| Formula | System | Functional | Remark | Core-level Ni 2p3/2 binding energy (from the Fermi level, calibrated to one measured line) [eV] |
|---|---|---|---|---|
| bare Ni(111) | surface Ni atom (bonded to 9 Ni, and to N of the adsorbate; 0.1 Å above the adsorbate-free surface's top heavy atom; one of 2 alike) beside the adsorbed product of the step N2H4 → NHNH2* + H* (N2H4 dissociates at a bond to H), coverage 1.20 per nm² | PBEsol ΔSCF on r2SCAN+rVV10 geometries | its calibration, in a metal, may not carry over; the product may have lower forms; about the mean of a spin-split line | 852.07 |
| clean TiN(100) | Ni atom (in C5H5Ni; bonded to 5 C, and to N of the surface) of reacted NiCp2 (split into C5H5Ni (on N) and C5H5 (on Ti)), coverage = 0.86/nm2 | PBEsol ΔSCF on r2SCAN+rVV10 geometries | its lab check passed, but had no case like this; its calibration, in a metal, may not carry over; other products may be lower; less sure for a transition metal in a compound | 852.74 |